The (110) surface plane of In3P2Sb [Cmc21] (8.4 Å thick film) was studied in HISS+SOC, where its calculated electronic band gap equals 2.07 eV.

The (100) surface of In3AsSSe2 [Pmn21] (10.3 Å film) was studied in HISS, where its calculated electronic band gap equals 2.17 eV.

Hg2RbKCs2Te2 [P4222] was studied in revM06, where its calculated electronic band gap equals 3.61 eV.

The (001) surface of ZnTa2O6 [P42/mnm] (13.7 Å film) was studied in GGA-PBEsol, where its calculated electronic band gap equals 2.49 eV. In the lab, bulk ZnTa2O6 (Pbcn) shows a band gap of 4.36 eV.

Within GGA-PBEsol, the (100) surface plane of Ni3Ta2 [P4/nmm] (9.4 Å thick film) is found to have a calculated electronic band gap of 0.00 eV.

The (11-20) surface plane of Ni3Co [P-6m2] (7.4 Å thick film) was studied in HSE, where its calculated electronic band gap equals 0.00 eV.

Within HSE, the (11-20) surface plane of NiRuSrO6 [P312] (5.0 Å thick film) is found to have a calculated electronic band gap of 1.91 eV.

Within HSEsol, Pb8Te [I4/mmm] is found to have a calculated electronic band gap of 0.00 eV.

HgZnS2 [I-42d] was studied in HSE, where its calculated electronic band gap equals 1.55 eV.

The (11-20) surface plane of AgBa2LiP2 [P-6m2] (4.4 Å thick film) was studied in r2SCAN+D3(BJ)-ATM+SOC, where its calculated electronic band gap equals 0.86 eV.

SrPb2Te3 [Immm] was studied in HSE, where its calculated electronic band gap equals 1.70 eV.

The (0001) surface plane of Al3Ti4 [P63/m] (4.5 Å thick film) was studied in HSE, where its calculated electronic band gap equals 0.00 eV.